{"compound": "Ru(0001), with a quarter layer of O in hcp hollows (2×2)", "system": "surface Ru atom (bonded to O and 9 Ru, and to C of the adsorbate; 1.1 Å below the adsorbate-free surface's top heavy atom) beside the adsorbed product of the step Pt(MeCp)Me3 → C9H15Pt* + H* (Pt(MeCp)Me3 dissociates at a C-H bond of the ring's methyl), coverage 0.99 per nm²", "method": "r2SCAN ΔSCF on r2SCAN+rVV10 geometries", "remark": "its lab check passed, but had no case like this; the product may have lower forms", "core-level Ru 3d5/2 binding energy (from the Fermi level, calibrated to one measured line) [eV]": 280.12, "core-level Ru 3d5/2 binding-energy shift (relative to the substrate's own line) [eV]": 0.13, "initial-state part of the Ru 3d5/2 shift (relative to the substrate's own line) [eV]": 0.21, "final-state (screening) part of the Ru 3d5/2 shift (relative to the substrate's own line) [eV]": -0.08}
{"compound": "pristine RuAl(110)", "system": "surface Ru atom (bonded to 6 Al and 4 Ru, and to Si of the adsorbate; level with the adsorbate-free surface's top heavy atom) beside reacted SiI4 (split into ISi (on Ru) and 3 × I (on Ru)), adsorbate coverage of 1.00 per nm²", "method": "PBEsol ΔSCF on r2SCAN+rVV10 geometries", "remark": "its lab check passed, but had no case like this; its calibration, in a metal, may not carry over; other products may be lower", "core-level Ru 3d5/2 binding energy (from the Fermi level, calibrated to one measured line) [eV]": 278.81}